Computed values

| Crystal | Space group | Case | Method | Result |
|---|---|---|---|---|
| tetragonal BSe4Y5 | I4/m | - | r2SCAN+rVV10 | average volume per atom 23.0 A^3/atom |
| tetragonal Bi2BrO4Sm | P4/mmm | Ni_{Bi} center | the study of a defect (r2SCAN, against HSE06's band edges) | E_f(defect) at E_F = (E_V + E_C)/2 for the most favorable chemical potentials 1.59 eV |